Compound; System; Functional; Remark; Result
SiOCH, modeled as methylated amorphous SiO₂ with 2.8 Si-CH₃ and 1.4 OH per nm²; "tricarbonyl(2,3-dimethylbutadiene)ruthenium adsorbed on a full inhibitor layer of acetic acid (bound by AcOH + OH* → C2H3O2* + H2O; 0.7 per nm²), surface cell area 1.45 nm²"; transition-state theory on ωB97M-V//r2SCAN+rVV10; "not checked against measurements; one patch of a glass that a learned potential made; the slab may have a lower form; with estimated vibrations"; common logarithm of k_des in s⁻¹ for the molecularly adsorbed species leaving intact at 150 °C 11.7
β-Si₃N₄(0001) with 6.0 OH/nm² and 6.0 NH/nm²; bis(acetylacetonato)dicarbonylruthenium adsorbed, surface cell area 1.50 nm²; transition-state theory on rev-vdW-DF2//r2SCAN+rVV10; "not checked against measurements; the slab has a lower form"; common logarithm of k_des in s⁻¹ for the molecularly adsorbed species leaving intact at 150 °C 12.0
clean (100) surface of TiN; "H2 adsorbed on a full inhibitor layer of hexamethyldisilazane (bound by SiMe3(NHSiMe3) → Si2C6H18N* + ½ H2; 1.7 per nm²), surface cell area 1.78 nm²"; transition-state theory on optB88-vdW//r2SCAN+rVV10; r2SCAN+rVV10 missed its lab check on layers' densities and losses; "common logarithm of k_des in s⁻¹ for the molecularly adsorbed species leaving intact at 150 °C 11.4; common logarithm of k_des in s⁻¹ for the molecularly adsorbed species leaving intact at 250 °C 11.4; common logarithm of k_des in s⁻¹ for the molecularly adsorbed species leaving intact at 350 °C 11.3; common logarithm of k_des in s⁻¹ for the molecularly adsorbed species leaving intact at 450 °C 11.3"
pristine W(110); "dicarbonyl(methylcyclopentadienyl)(nitrosyl)molybdenum adsorbed on a full inhibitor layer of (dimethylamino)trimethylsilane (bound by SiMe3(NMe2) → SiC5H14N* + ½ H2; 2.0 per nm²), surface cell area 1.48 nm²"; transition-state theory on r2SCAN+rVV10; "not checked against measurements; with estimated vibrations"; common logarithm of k_des in s⁻¹ for the molecularly adsorbed species leaving intact at 150 °C 12.3
a-Al₂O₃ (7.2 OH/nm²); "Mo(CO)6 adsorbed on a full inhibitor layer of iodoethane (bound by EtI + H* → C2H5* + HI; 4.5 per nm²), less one molecule per cell,, surface cell area 1.11 nm²"; transition-state theory on rev-vdW-DF2//r2SCAN+rVV10; "not checked against measurements; one patch of a glass that a learned potential made; the slab has a lower form; with estimated vibrations"; common logarithm of k_des in s⁻¹ for the molecularly adsorbed species leaving intact at 150 °C 12.2
2×1-reconstructed Si(100) with both atoms of each dimer terminated by one H apiece; bis(cyclopentadienyl)dihydridomolybdenum adsorbed, surface cell area 1.18 nm²; transition-state theory on optB88-vdW//r2SCAN+rVV10; not checked against measurements; "common logarithm of k_des in s⁻¹ for the molecularly adsorbed species leaving intact at 150 °C 10.5; common logarithm of k_des in s⁻¹ for the molecularly adsorbed species leaving intact at 250 °C 11.7; common logarithm of k_des in s⁻¹ for the molecularly adsorbed species leaving intact at 350 °C 12.6; common logarithm of k_des in s⁻¹ for the molecularly adsorbed species leaving intact at 450 °C 13.1"
bare Ru(0001); "tricarbonyl(2,3-dimethylbutadiene)ruthenium adsorbed on a full inhibitor layer of pyridine (bound by pyridine → pyridine*; 2.5 per nm²), 1.57 nm² cell"; transition-state theory on rev-vdW-DF2//r2SCAN+rVV10; "not checked against measurements; it binds more strongly between the inhibitors; with estimated vibrations"; common logarithm of k_des in s⁻¹ for the molecularly adsorbed species leaving intact at 150 °C 12.5
bare Cu(111); "TaCl5 adsorbed on a full inhibitor layer of aniline (bound by aniline → C6H6N* + ½ H2; 5.4 per nm²), less one molecule per cell,, 1.48 nm² cell"; transition-state theory on optB88-vdW//r2SCAN+rVV10; "not checked against measurements; with estimated vibrations"; "common logarithm of k_des in s⁻¹ for the molecularly adsorbed species leaving intact at 250 °C 12.0; common logarithm of k_des in s⁻¹ for the molecularly adsorbed species leaving intact at 400 °C 13.1"